Relaxed structures from a DFT study of an O vacancy near the interface of SiO2 on GaN(1-100)

They can include metastable forms and reference structures, such as a clean host or a free molecule. Learned potentials proposed many of the starting structures, and made any amorphous part.

A periodic cell (Ga160H8N160O139Si70, charge +1, net moment 1 μB), relaxed in HSE06:
537
Lattice="12.7344 10.3688 0 -12.7344 10.3688 0 -0.7418 0.9081 25.2844" pbc="T T T"
N -1.848 15.073 0.411
N -1.856 4.694 0.457
Ga -1.841 2.717 0.616
N 4.557 4.835 0.612
Ga 1.388 8.041 0.581
N 10.844 9.882 0.64
N -11.277 10.025 0.608
N 1.452 10.03 0.584
Ga -1.833 13.1 0.598
N 4.571 15.201 0.639
Ga 1.388 18.404 0.614
Ga 1.393 2.78 0.689
N -5.03 4.611 0.724
N 1.382 4.735 0.672
Ga -1.811 7.929 0.656
Ga -5.002 8.021 0.702
Ga 7.731 8.008 0.699
N -1.894 9.887 0.658
Ga 1.403 13.162 0.687
N -5.036 14.977 0.689
N 1.393 15.114 0.675
Ga -1.811 18.298 0.656
Ga 4.542 8.05 0.797
Ga -8.192 8.054 0.809
N -8.121 10.009 0.827
N 4.61 10.004 0.825
Ga -8.152 13.242 0.801
Ga 4.587 13.241 0.803
N -5.045 9.994 0.903
N 7.686 9.974 0.91
Ga -5.01 13.064 0.942
Ga 7.724 13.062 0.951
Ga -0.222 0.228 1.501
Ga -0.258 5.417 1.484
Ga -0.22 10.607 1.497
Ga -3.406 15.728 1.541
Ga -0.256 15.79 1.474
N -0.231 2.178 1.581
Ga -3.408 5.362 1.573
Ga 6.157 5.42 1.645
Ga 2.956 5.471 1.592
N -3.397 7.311 1.633
N -0.183 7.374 1.573
N -0.226 12.556 1.571
Ga 2.965 15.844 1.604
N -3.4 17.675 1.628
N -0.194 17.741 1.59
Ga -6.574 5.426 1.669
N -6.581 7.37 1.69
N 2.909 7.415 1.655
N 6.147 7.362 1.679
Ga -9.755 10.645 1.696
Ga -3.398 10.582 1.73
Ga 2.977 10.647 1.687
Ga 9.339 10.572 1.723
N -3.336 12.527 1.722
N 9.392 12.517 1.736
N -9.76 12.596 1.684
N 2.976 12.597 1.687
N 2.915 17.786 1.681
Ga -6.597 10.635 1.837
Ga 6.137 10.631 1.836
N -6.631 12.575 1.829
N 6.103 12.57 1.836
Ga -0.226 2.817 3.421
N -3.39 4.77 3.435
N -0.231 4.782 3.356
N 2.97 4.806 3.43
Ga -0.201 8.005 3.416
N -0.206 9.97 3.37
Ga -0.223 13.191 3.415
N -3.388 15.141 3.413
N -0.23 15.153 3.35
N 2.973 15.177 3.442
Ga -0.205 18.371 3.429
N -0.208 20.336 3.378
Ga -3.367 2.816 3.53
Ga 2.965 2.849 3.504
Ga -9.793 8.022 3.51
Ga -6.578 7.999 3.529
Ga -3.386 7.971 3.471
Ga 2.939 8.02 3.49
Ga 6.156 7.995 3.518
Ga 9.349 7.966 3.467
N -3.386 9.929 3.528
N 9.351 9.925 3.525
N -9.768 9.979 3.504
N 2.964 9.978 3.492
Ga -3.364 13.189 3.52
Ga 2.967 13.22 3.506
N -6.584 15.168 3.485
N 6.151 15.168 3.505
N -6.588 9.949 3.61
N 6.147 9.944 3.607
Ga -6.588 13.218 3.605
Ga 6.146 13.218 3.611
Ga 1.352 5.425 4.34
Ga -1.79 15.786 4.345
Ga 1.352 15.796 4.343
N -1.775 2.177 4.415
N 1.356 2.202 4.381
Ga -4.968 5.42 4.403
Ga -1.789 5.417 4.353
Ga 4.547 5.439 4.395
N -8.194 7.387 4.433
N -4.973 7.365 4.424
N -1.775 7.368 4.382
N 1.356 7.377 4.402
N 4.537 7.385 4.413
N 7.76 7.364 4.417
Ga -11.382 10.614 4.375
Ga -1.771 10.591 4.378
Ga 1.354 10.617 4.367
Ga 10.961 10.587 4.384
N -1.773 12.549 4.407
N -4.961 12.556 4.444
N 1.357 12.573 4.38
Ga -4.967 15.788 4.385
Ga 4.548 15.81 4.412
N -1.779 17.735 4.391
N 1.355 17.747 4.418
Ga -8.194 10.613 4.463
Ga -4.967 10.596 4.456
Ga 4.539 10.614 4.454
Ga 7.769 10.593 4.453
N -8.198 12.569 4.457
N 4.536 12.569 4.462
N 7.77 12.553 4.453
Ga -1.791 2.827 6.241
Ga 1.366 2.832 6.219
N -4.968 4.784 6.242
N -1.794 4.784 6.204
N 1.368 4.789 6.191
N 4.566 4.794 6.232
Ga -1.775 8.007 6.227
Ga 1.376 8.017 6.238
N -11.361 9.973 6.217
N -1.779 9.962 6.218
N 1.375 9.974 6.207
N 10.954 9.961 6.226
Ga -1.788 13.199 6.234
Ga 1.37 13.205 6.219
N -4.967 15.154 6.227
N -1.792 15.155 6.198
N 1.371 15.161 6.195
N 4.568 15.166 6.249
Ga -1.776 18.375 6.236
Ga -8.181 8.017 6.277
Ga -4.973 8.009 6.261
Ga 4.553 8.017 6.255
Ga 7.763 8.008 6.255
N -8.181 9.967 6.281
N -4.971 9.961 6.278
N 4.554 9.968 6.268
N 7.764 9.96 6.275
Ga -8.177 13.208 6.272
Ga -4.963 13.199 6.268
Ga 4.56 13.212 6.277
Ga 7.77 13.199 6.276
Ga 1.376 18.385 6.255
Ga -0.213 5.424 7.144
Ga 2.958 5.431 7.129
Ga -0.2 10.607 7.147
N -9.779 12.562 7.144
N 2.957 12.568 7.149
Ga -6.563 15.795 7.145
Ga -0.211 15.796 7.147
Ga 2.958 15.803 7.142
N -0.211 2.19 7.157
Ga -6.56 5.428 7.164
Ga -3.372 5.42 7.16
N -6.577 7.379 7.181
N -3.364 7.372 7.154
N -0.193 7.377 7.189
N 2.96 7.384 7.185
N 6.152 7.377 7.161
Ga -9.78 10.607 7.166
Ga -6.575 10.605 7.17
Ga -3.365 10.605 7.154
Ga 2.957 10.613 7.152
Ga 6.157 10.608 7.16
Ga 9.366 10.603 7.16
N -6.566 12.564 7.163
N -3.372 12.562 7.179
N -0.208 12.563 7.153
N 6.167 12.567 7.173
N 9.36 12.561 7.189
Ga -3.372 15.79 7.15
N -3.367 17.742 7.158
N -0.195 17.748 7.206
N 2.958 17.755 7.209
Ga -0.202 20.971 7.159
Ga -0.217 2.833 8.98
N -3.371 4.784 9.005
N -0.215 4.791 8.989
N 2.967 4.792 8.961
Ga -6.571 8.016 9.022
Ga -3.354 8.017 8.982
Ga -0.172 8.018 9.036
Ga 2.972 8.029 9.033
Ga 6.154 8.018 8.997
N -9.765 9.971 8.998
N -6.57 9.967 8.996
N -3.368 9.973 8.986
N -0.192 9.968 8.978
N 2.975 9.975 8.979
N 6.157 9.969 8.982
N 9.358 9.973 8.994
Ga -9.765 13.202 8.964
Ga -6.557 13.207 8.99
Ga -3.38 13.204 9.017
Ga -0.211 13.21 8.977
Ga 2.977 13.212 8.971
Ga 6.18 13.215 9.001
Ga 9.351 13.202 9.028
N -6.551 15.162 8.986
N -3.37 15.155 8.995
N -0.208 15.167 8.992
N 2.968 15.169 8.976
N 6.19 15.168 9.008
Ga -3.358 18.386 8.989
N -0.197 20.334 8.994
Ga -0.172 18.386 9.059
Ga 2.971 18.395 9.066
N -1.791 2.2 9.945
N 1.378 2.175 9.858
Ga 4.571 5.44 9.861
Ga 1.382 5.452 9.887
N -4.946 7.364 9.884
N -1.771 7.367 9.933
N 7.769 7.362 9.864
Ga -11.346 10.579 9.936
Ga -8.168 10.592 9.913
Ga -4.975 10.623 9.885
Ga -1.775 10.615 9.896
Ga 1.396 10.593 9.909
Ga 4.565 10.601 9.902
Ga 7.744 10.627 9.881
Ga 10.953 10.608 9.91
N -8.159 12.553 9.861
N -1.787 12.575 9.935
N 1.383 12.557 9.859
N 4.581 12.562 9.879
Ga -4.955 15.776 9.931
Ga -1.793 15.785 9.947
Ga 1.383 15.829 9.91
Ga 4.572 15.815 9.878
Ga -4.943 5.41 9.957
Ga -1.797 5.413 9.955
N -8.166 7.397 9.992
N 1.418 7.398 10.041
N 4.56 7.393 9.968
N -4.98 12.58 9.95
N 7.75 12.586 9.97
N -1.775 17.739 9.953
N 1.411 17.774 10.084
Ga 1.386 2.865 11.632
Ga 7.773 8.037 11.649
Ga 1.4 13.254 11.635
N 1.377 4.827 11.696
N 4.579 4.801 11.664
Ga -4.911 8.039 11.674
Ga -1.754 8.016 11.746
N 1.415 9.942 11.725
N -8.178 9.966 11.74
N -4.973 9.984 11.692
N -1.761 9.963 11.71
N 4.554 9.968 11.723
N 7.723 9.984 11.682
N 10.956 9.956 11.727
Ga -8.168 13.212 11.656
Ga 4.581 13.227 11.678
N 1.382 15.215 11.723
N 4.584 15.184 11.68
Ga -1.782 2.847 11.78
N -4.911 4.787 11.833
N -1.818 4.795 11.816
Ga 4.592 8.033 11.823
N -11.336 9.937 11.764
Ga -5.001 13.202 11.809
Ga -1.777 13.223 11.771
Ga 7.734 13.212 11.834
N -4.932 15.147 11.795
N -1.811 15.171 11.802
Ga -1.772 18.376 11.774
Ga -8.124 8.032 11.857
Ga 1.432 8.022 11.946
Ga 1.426 18.386 12.016
N -9.773 12.603 12.516
N 2.972 12.607 12.521
N -0.153 2.154 12.62
Ga 2.996 5.4 12.619
N 6.246 7.332 12.616
N -6.44 7.354 12.633
Ga -3.371 10.583 12.611
Ga 9.334 10.579 12.594
N -3.376 12.519 12.641
N -0.143 12.526 12.607
Ga -6.575 15.741 12.643
Ga 6.169 15.774 12.645
Ga -0.19 5.374 12.721
N -3.351 7.422 12.682
Ga -9.758 10.62 12.719
Ga -6.571 10.55 12.67
Ga -0.17 10.561 12.651
Ga 2.977 10.627 12.692
Ga 6.144 10.561 12.683
N -6.63 12.515 12.713
N 9.356 12.513 12.652
Ga 3.009 15.787 12.663
N -3.413 17.792 12.65
Ga -0.193 20.921 12.69
N -0.206 7.335 12.818
N 6.117 12.532 12.77
Ga -0.198 15.744 12.751
Ga -3.377 15.811 12.805
Ga -3.353 5.445 12.87
N -0.234 17.7 12.911
N 3.1 7.365 13.062
N 3.142 17.745 13.109
H -3.348 12.805 13.619
H 9.39 12.771 13.638
O 2.911 4.462 14.139
Si 0.048 2.782 14.245
O -0.164 4.365 14.242
O 6.072 9.534 14.198
O -6.559 9.559 14.203
O -0.147 9.642 14.235
O -3.428 9.765 14.213
O 9.141 9.771 14.189
H -9.845 10.297 14.204
H 2.888 10.306 14.174
Si 0.059 13.133 14.237
Si -9.827 13.244 14.152
Si 2.914 13.231 14.164
O -6.73 14.779 14.179
O 2.893 14.815 14.158
O 5.951 14.845 14.182
Si -6.287 7.989 14.279
Si 6.353 7.963 14.257
Si -3.394 8.172 14.294
Si -6.968 13.209 14.315
O -0.165 14.711 14.25
Si -3.529 18.547 14.254
O -0.244 19.999 14.267
Si 5.765 13.275 14.359
Si -0.439 8.083 14.453
Si -0.593 18.461 14.508
O -3.234 15.404 14.584
O -3.216 5.125 14.693
O 1.52 2.33 14.783
Si 3.585 7.473 14.815
O -8.452 12.736 14.813
O 1.526 12.667 14.784
O 4.294 12.733 14.834
O -4.818 7.635 14.911
O 7.812 7.598 14.887
Si 3.682 17.871 14.882
O -2.136 18.131 14.935
O -7.469 7.125 14.973
O 5.164 7.096 14.952
O -1.969 7.74 14.967
O -1.076 1.959 15.065
O -1.065 12.309 15.059
O -6.06 12.502 15.413
O 6.706 12.756 15.524
O 3.593 8.907 15.629
O -9.025 8.937 15.679
O 2.743 6.472 15.786
O 2.874 16.84 15.824
O 0.156 17.79 15.762
Si -3.348 15.084 16.151
Si -3.232 4.819 16.275
O -4.789 14.457 16.472
Si -1.349 2.286 16.618
Si -1.353 12.674 16.597
O -2.293 13.951 16.628
O -2.279 3.576 16.654
O -4.71 4.33 16.73
Si -5.438 13.038 16.792
Si 7.326 13.263 16.917
O -4.481 11.797 17.11
Si 3.854 9.128 17.209
O 8.27 11.996 17.156
O -3.164 16.259 17.242
O 0.064 2.638 17.295
Si -8.84 9.173 17.285
O 0.063 13.038 17.281
O -2.759 5.973 17.355
Si 2.733 6.382 17.403
O -1.947 11.411 17.411
O 10.751 11.403 17.418
Si 2.775 16.806 17.45
Si 0.077 17.982 17.377
O 0.307 9.138 17.474
O -9.962 10.283 17.648
O 0.366 19.554 17.622
O 2.761 10.265 17.656
O 1.177 6.543 17.907
O 3.521 7.702 17.922
O 5.252 9.581 17.886
O 1.237 16.985 17.913
O -9.092 7.709 17.952
O -7.468 9.664 18.015
O -6.387 13.323 18.049
O 3.368 5.087 18.104
O 3.361 15.464 18.127
Si -3.376 11.408 18.176
Si 9.34 11.495 18.207
O 6.349 13.421 18.181
O -1.279 17.665 18.173
Si 1.341 10.06 18.33
Si 0.326 7.792 18.396
Si -11.291 9.97 18.514
Si -2.656 16.945 18.605
Si 0.447 2.467 18.849
O -3.667 9.968 18.775
O 8.895 10.091 18.79
Si 0.403 12.889 18.843
Si -2.534 6.542 18.85
O -1.121 7.412 18.88
O 1.631 3.476 19.129
O -11.871 11.317 19.149
O 0.798 11.318 19.102
O -3.836 17.936 19.091
O 1.619 13.818 19.184
Si 3.109 3.993 19.296
O -3.784 7.47 19.253
O -3.366 12.565 19.31
O -8.577 13.157 19.264
Si 3.068 14.439 19.346
O 1.487 8.736 19.449
O 9.43 12.621 19.366
O 4.125 13.235 19.385
Si 5.531 9.809 19.493
Si -6.992 12.95 19.482
Si -7.124 9.89 19.606
Si 5.692 12.933 19.561
O 1.864 19.327 19.674
O -0.767 2.917 19.791
Si 8.477 8.934 19.814
O 5.866 11.348 19.785
O -6.675 11.422 19.849
O -0.839 13.293 19.754
Si -4.205 8.905 19.855
O -2.35 16.022 19.923
O -5.816 9.004 20.022
O 6.839 8.976 19.999
O -2.316 5.493 20.063
O 4.083 9.457 20.24
Si -2.208 12.776 20.421
Si -2.11 2.344 20.454
O -8.442 9.641 20.534
Si 2.749 8.651 20.671
O -6.418 13.872 20.689
O 3.199 4.601 20.782
O 3.107 7.12 20.807
O 3.079 15.126 20.792
Si -9.807 8.8 20.859
O 10.923 11.204 20.895
O 6.329 13.67 20.861
O -1.897 11.314 20.995
O 3.428 17.663 20.971
O -4.617 15.758 21.139
O -4.576 5.17 21.24
O 5.438 5.916 21.211
O 9.355 9.114 21.183
O -3.384 9.151 21.242
O 5.489 16.113 21.224
Si -3.018 15.493 21.308
Si -2.982 4.952 21.442
O -2.722 13.902 21.441
Si 3.842 5.865 21.502
Si -6.091 15.219 21.515
Si 3.902 16.268 21.545
O -2.603 3.385 21.578
Si 6.661 15.064 21.615
O -0.745 9.016 21.752
Si -2.09 9.943 21.816
O -0.722 19.313 21.804
Si -2.058 20.248 21.78
O 1.917 9.2 21.9
O -10.711 9.148 22.139
Si 0.521 9.337 22.746
O -2.416 16.144 22.695
O -2.395 5.672 22.795
Si 0.548 19.638 22.801
O 3.444 5.834 23.072
O -12.445 10.854 23.133
O 0.305 10.917 23.078
O -6.085 15.064 23.132
O 3.503 16.151 23.119
O 6.643 15.035 23.235
O -2.216 10.416 23.343
O 10.488 10.446 23.272
O 8.192 11.036 23.833
O -4.53 11.056 23.831
O 2.621 11.224 23.833
O -10.118 11.254 23.846
O -7.315 11.08 23.892
O 5.415 11.063 23.891
O -4.483 16.952 23.938
O -4.471 6.585 23.959
O 5.608 6.813 24.12
O 0.588 8.476 24.095
Si -2.877 16.833 24.102
Si -2.871 6.434 24.153
O -7.107 6.84 24.155
Si -5.858 16.215 24.244
O 0.535 18.782 24.164
Si -5.851 5.861 24.286
Si -3.003 11.408 24.31
Si 9.725 11.402 24.287
Si -11.652 11.642 24.267
Si 1.095 11.659 24.254
O -2.672 2.596 24.385
O 0.773 2.836 24.371
Si 4.02 6.626 24.357
O -2.294 7.894 24.383
O -2.644 12.966 24.371
O 0.805 13.221 24.367
Si 4.037 16.99 24.383
O -2.328 18.296 24.366
O -9.274 8.092 24.53
O 3.465 8.108 24.5
H -5.678 8.737 24.472
H 7.033 8.716 24.469
Si -5.885 11.549 24.547
Si -8.718 11.668 24.503
Si 4.015 11.655 24.502
O 4.043 13.247 24.546
O -8.678 13.262 24.542
Si 6.845 11.526 24.556
O -5.792 13.122 24.654
O 6.934 13.095 24.679
H 0.669 5.971 24.989
H 0.685 16.363 24.997
